Computed values

According to r2SCAN+rVV10, the band of the antisymmetric deformation of CH3 bonded to N (4 modes per cell) at the reacting site after the step SiMe3(NMe2) → SiMe3* + NMe2* on clean Al(111) (1.1 nm² cell) (remark: such values missed their lab check in r2SCAN+rVV10; the product may have lower forms) has an intensity-weighted mean harmonic frequency of 1480 cm^-1 and a harmonic wavenumber after deuteration (H → D) of 1061 cm^-1.

According to r2SCAN+rVV10, the band of the bend of OH bonded to Si (mixed with the Si-O stretch of O bonded to Mg and Si; one mode per cell) at the reacting site after the step O-SiMe3* + MgCp2 → O-Mg(C5H5)* + Si(C5H5)Me3 (earlier: SiMe3(NMe2) binds at O-H and loses NMe2 as HNMe2) on α-cristobalite SiO2(101) with 4.9 single silanols per nm² (1.6 nm² cell) (remark: such values missed their lab check in r2SCAN+rVV10; the product may have lower forms) has an ω_harm of 1034 cm^-1.

According to HSE06 at r2SCAN's lattice, an O–Ge defect pair (O_i–Ge_Zr) in baddeleyite (ZrO2) (charge +2, at a 3-fold site of O, C1 symmetry, local vibrational mode: the highest of 2, mainly a stretch of O-O) (remark: its lab check passed, but had no case like this) has a harmonic vibrational wavenumber of 978 cm^-1.

According to rev-vdW-DF2, the band of the antisymmetric N-C stretch of CH3 bonded to N (one mode per cell) at the reacting site after the step SiMe3(NMe2) → SiMe3* + NMe2* on pristine α-Al2O3(0001) (1.4 nm² cell) (remark: such values missed their lab check in r2SCAN+rVV10; other bonds also changed, which the equation doesn't show; the product may have lower forms) has an ω_harm of 1154 cm^-1.

According to RPBE at r2SCAN's lattice, a Mg–In defect pair (Mg_Ga–In_Ga) in GaN (charge -1, Cs symmetry, local vibrational mode: the 2nd highest of 3, in a phonon gap) (remark: its lab check passed, but had no case like this) has a harmonic vibrational wavenumber of 363 cm^-1.

At the rev-vdW-DF2 level, the band of the bend of SiH bonded to Ge and two Si (2 modes per cell) beside the reacting site before the step GeH4(g) → GeH3* + H* (at two bonded surface atoms (bare Ge and bare Ge)) on otherwise hydrogen-terminated Si(110) surface (1.3 nm² cell) shows an intensity-weighted mean harmonic frequency of 595 cm^-1.

According to r2SCAN+rVV10, the band of the symmetric B-Cl stretch of Cl bonded to B and Ru (mixed with the Ru-B stretch of B bonded to two Cl and three Ru; one mode per cell) at the reacting site after the step BCl3 → BCl2* + Cl* on clean Ru(0001) (1.0 nm² cell) (remark: such values missed their lab check in r2SCAN+rVV10; the product may have lower forms) has an ω_harm of 306 cm^-1.

At the GGA-PBEsol level, the band of the bend of OH bonded to two Zn (one mode per cell) at the reacting site before the step O-H* + HfCl4 → O-HfCl3* + HCl on amorphous InGaZnO4 surface model (OH coverage = 6.9 nm⁻²) (1.2 nm² cell) (remark: such values missed their lab check in r2SCAN+rVV10; one small patch, and a learned potential made the glass) shows an ω_harm of 762 cm^-1.

According to GGA-PBEsol, N on Se's site next to a vacancy of Se in 2H-WSe2 (P63/mmc) (2H polytype, at the measured lattice, charge +1, C3v symmetry, local vibrational mode: the highest of 2, 2-fold degenerate) has a harmonic vibrational wavenumber of 710 cm^-1.

According to r²SCAN, Si on Ga's site next to Si on Ga's site in zinc-blende GaP (F-43m) (charge 0, Cs symmetry, local vibrational mode: the 5th highest of 6, mostly of atoms other than the defect's Si and Si, in a phonon gap) (remark: its lab check passed, but had no case like this; the structure may be metastable in r2SCAN) has a harmonic vibrational wavenumber of 289 cm^-1.

According to r2SCAN+rVV10, a gain peak (mostly the N-H stretch of hydrogen-bonded NH bonded to two Si) in the infrared difference spectrum (after less before, reacting groups only, field normal to the surface, 20 cm-1 line width) of the step N-H* + SiMe3Cl → N-SiMe3* + HCl on (0001) face of beta-Si3N4 carrying 6.0 NH2 sites and 6.0 NH sites per nm² (1.5 nm² cell) (remark: such values missed their lab check in r2SCAN+rVV10; the product may have lower forms) has an ω_harm of 3272 cm^-1.

According to r2SCAN+rVV10, the band of the antisymmetric deformation of SiH3 bonded to Si (4 modes per cell) at the reacting site after the step Si2H6(g) → SiH3* + SiH3* (at the two atoms of one dimer (bare Si and bare Si)) on otherwise H-covered Si0.75Ge0.25(001)-2×1 (2.4 nm² cell) (remark: the product may have lower forms) has an intensity-weighted mean harmonic frequency of 936 cm^-1 and a harmonic wavenumber after deuteration (H → D) of 670 cm^-1.

According to GGA-PBEsol, the band of the wag of H bonded to Hf and Si (mixed with the bend of OH bonded to two Hf; the lower in wavenumber of 2 such; one mode per cell) at the reacting site after the step O-H* + SiH3(NSi2H6) → O-SiH3* + disilazane on hydroxylated (-111) face of monoclinic-phase HfO2 with singly coordinated OH at 2.3 nm⁻² and bridging OH at 2.3 nm⁻² (1.3 nm² cell) (remark: such values missed their lab check in r2SCAN+rVV10; the product may have lower forms) has an ω_harm of 815 cm^-1.

According to rev-vdW-DF2, the band of the rock of CH3 bonded to Si (mixed with the antisymmetric Si-C stretch of CH3 bonded to Si; the 3rd highest in wavenumber of 3 such; 2 modes per cell) at the reacting site after the step O-H* + SiMe3(NMe2) → O-SiMe3* + HNMe2 on Ge(100)-(2×1), with one OH and one H on each dimer, and every OH on the same side of the row (1.3 nm² cell) (remark: the product may have lower forms) has an intensity-weighted mean harmonic frequency of 669 cm^-1.

According to r²SCAN, an Y–B defect pair (Y_Al–B_Al) in AlN (charge 0, Cs symmetry, local vibrational mode: the highest of 3, mainly a stretch of N-B) has a harmonic vibrational wavenumber of 1061 cm^-1, a harmonic LVM frequency for ¹⁰B instead of ¹¹B at the defect B site of 1093 cm^-1 and a ν̃_harm (¹⁴N → ¹⁵N at an N 1.47 Å from the defect B) of 1051 cm^-1.

At the RPBE at r2SCAN's lattice level, a Ge–Al defect pair (Ge_La–Al_La) in hexagonal La2O3 (charge -3, at a 4-fold site of O, C1 symmetry, local vibrational mode: the 3rd highest of 4) (remark: its lab check passed, but had no case like this) shows a harmonic vibrational wavenumber of 645 cm^-1.